Simulation summary

We ran PET-OMat-S (machine-learned potential) on RhPt4Au4 (I4/mmm) and found that its bulk modulus is 189 GPa.
We ran PBEsol on W2VSi6 (C222) and found that its bulk modulus is 219 GPa.
We ran PBEsol on Zn2ScIn3O8 (zinc scandium indium oxide) (R-3m) and found that its bulk modulus is 152 GPa.
We ran PBEsol on Na2Zn2GeSn (P-6m2) and found that its bulk modulus is 37 GPa.
We ran PBEsol on GaTaO4 (gallium tantalum oxide) (Cmmm) and found that its bulk modulus is 206 GPa.
When ZrTiVN3 (Imm2) is calculated with PBEsol, the bulk modulus is 283 GPa.
When Ta2MoCr (Fm-3m) is calculated with PBEsol, the bulk modulus is 239 GPa.
We ran PBEsol on Cs3Au3P2 (cesium gold phosphide) (R-3m) and found that its bulk modulus is 22 GPa.
We ran PBEsol on Cd1 F6 He2 Sn1 (Fm-3m) and found that its bulk modulus is 73 GPa.
We ran MACE-MPA-0 (machine-learned potential) on SrGa2O4 (Fd-3m) and found that its bulk modulus is 122 GPa.
When Be4 O1 Se3 (P-43m) is calculated with GFN1-xTB (tight binding), the bulk modulus is 94 GPa.
We ran PBEsol on SrPbF6 (strontium lead fluoride) (Fm-3m) and found that its bulk modulus is 47 GPa.
When MgP2 (magnesium phosphide) (Pna21) is calculated with PBEsol, the bulk modulus is 57 GPa.
We ran EAM (force field) on AuNi2 intermetallic (I4/mmm) and found that its bulk modulus is 132 GPa.
When Ba1 O8 Se2 Sr1 (P-3m1) is calculated with MACE-MPA-0 (machine-learned potential), the bulk modulus is 49 GPa.
We ran rVV10 on Al2 Mg2 S2 Se3 (P-3m1) and found that its bulk modulus is 41 GPa.